Calculated properties

| compound | system | method | remark | EB(Mo 3d5/2) (EF = 0, calibrated to one experimental line) [eV] | EB(Mo 3d5/2) − EB(substrate Mo 3d5/2) [eV] |
|---|---|---|---|---|---|
| p(2×1)-O/Mo(110) (0.5 ML, threefold hollow) | surface Mo atom (bonded to 2 O and 10 Mo, and to Br of the adsorbate; 1.2 Å below the adsorbate-free surface's top heavy atom; one of 2 alike) beside intact adsorbed HfBr4, adsorption density 0.89 nm⁻² | PBEsol ΔSCF on r2SCAN+rVV10 geometries | its lab check passed, but had no case like this; partly dissociated, with a bond stretched by over 18% | 228.23 | 0.33 |